Simulation summary

## SeMoS/SMoSe bilayer of Janus MoSSe in the AbA BcB configuration, compressed along the stacking direction at 1 GPa, stacking written bottom first, anions in caps
rev-vdW-DF2 with spin-orbit coupling results
remark: not checked against measurements
valence-band maximum (VBM) at Γ vs. vacuum above the slab: -4.786 eV
contribution of layer 1 from the bottom to the valence band maximum: 47 %
contribution of layer 2 from the bottom to the valence band maximum: 53 %
EC − E_vac,top at 0.55 of the Γ→K path: -3.992 eV
layer 1 contribution to the CBM (layers counted from the bottom): 67 %
layer 2 contribution to the CBM (layers counted from the bottom): 33 %

## rhombohedral YOF (space group R-3m), Ir on Y's site
DFT-HSE06 results
remark: a further charge may be stable
lowest stable charge state: -2 e

## reaction Ti(CH3)(Cp)* → Ti(CH3)* + (Cp)* on Si/Ti-terminated C54-TiSi2(131) (axes a < b < c)
RPBE//rev-vdW-DF2 results
remark: this method puts whole depositions too far uphill
ΔE of reaction with adsorbates at infinite separation: 0.94 eV

## CH3CCHC(CH3)O adsorbed on Al/Cu-terminated θ-CuAl2(101)
rev-vdW-DF2 results
remark: the surface itself rearranges
q_ads (Bader): -2.35 e
adsorbate-induced work function change, one adsorbate per 1.41 nm²: -0.50 eV
ω_max of the adsorbate (harmonic): 2998 cm^-1

## gas-phase dissociative ionization e⁻ + WO2(NMe2) → WO2 + NMe2⁺ (rearranged) + 2 e⁻
PBE0-D3(BJ)//ωB97X-D3(BJ) results
remark: not checked against measurements
minimum energy thermochemically required for the reaction at 0 K: 10.19 eV

## rock salt TiC (space group #225), substitutional P on the Ti site
RPBE results
remark: not checked against measurements
isotropic elastic dipole (positive for lattice expansion): -4.3 eV

## Ir(111) surface with a (2×2) overlayer of O in fcc hollows at 0.25 ML coverage, band of the C-C stretch of CH bonded to two C and Ru (mixed with the bend of CH bonded to two C and Ru; C-C stretch of CH2 bonded to two C; the 3rd highest in wavenumber of 4 such; one mode per cell) at the reacting site after the step Ru(EtCp)2 → C14H17Ru* + H* (Ru(EtCp)2 dissociates at a C-H bond of an ethyl's CH3), 1.0 nm² supercell
rev-vdW-DF2 results
remark: such values missed their lab check in r2SCAN+rVV10; the product may have lower forms
harmonic wavenumber: 1205 cm^-1

## second transition state in the aqueous cleavage of the Si-O bond of Si(CH3)(OH)2-OSiH3 (a cluster model of a low-k organosilicate) by water, 6 further explicit waters, in pure water, associative path; at this point: Si-O breaks
ωB97M-V/SMD//B3LYP-D4 results
WBI(Si–O_leaving): 0.23
charge of the central Si in Knizia's intrinsic atomic orbital scheme: 1.79 e
intrinsic atomic orbital (IAO) charge of the departing oxygen: -1.04 e